First-principles data

At the r2SCAN shifted to the HSE06 gap level, Sr$_{7}$HfB$_{6}$O$_{18}$ [R$\bar{3}$, #148] shows a refractive index at long wavelengths of 1.70, an electronic permittivity of 2.90, a refractive index at 589 nm of 1.72, a birefringence at long wavelengths of 0.007, a birefringence at 589 nm of 0.008 and a Abbe number of 60.
According to r²SCAN, hcp Hf [P6$_{3}$/mmc, #194] has an absorption of a small sphere in water (400 to 700 nm) of 12 μm²/μm³ and an absorption of a small sphere in water (700 to 1350 nm) of 4.5 μm²/μm³.
At the r²SCAN level, ZnCo$_{2}$Mo [Fm$\bar{3}$m, #225] shows a volume of 12.3 Å³/atom.
At the HSE06 level, Sn(SH)I [C2/m] shows a calculated least direct gap of 2.13 eV, a calculated band gap with spin-orbit coupling of 1.96 eV and a calculated least direct gap with spin-orbit coupling of 2.02 eV.
According to r²SCAN, SnSc$_{6}$As$_{2}$S$_{3}$ [C2/m, #12] has an absorption of a small sphere in water (400 to 700 nm) of 18 μm²/μm³ and an absorption of a small sphere in water (700 to 1350 nm) of 11 μm²/μm³.
At the r2SCAN+U level, MnPbAg$_{2}$F$_{8}$ [P2/m, #10] shows a volume of 14.6 Å³/atom.
According to r²SCAN, HfNiZn5 [P4/mmm] has a mean Bader charge (Hf) of 1.41 e, a mean Bader charge (Ni) of -0.56 e and a mean Bader charge (Zn) of -0.17 e.
According to r²SCAN, Cu$_{11}$NiLa [C2/m, #12] has a unscreened plasma energy of free electrons of 4.19 eV, a least unscreened plasma energy over polarisations of 3.40 eV, a lowest plasmon of 8.54 eV, a plasmonic quality −ε1/ε2 at 633 nm of 0.58, a sunlight absorbed by an opaque piece of 32 % and a daylight through a 10 nm film of 26 %.